Computed values

Calculations on a single Mn atom adsorbed on clean InP(110) with HSE06//r2SCAN+rVV10 (remark: the same calculation in r2SCAN+rVV10 missed its lab check on barriers; the adatom is metastable, as it's lower once it enters or rearranges the surface; it may sink or react before it hops) yield a ΔE_hop, second easiest direction of 1.033 eV.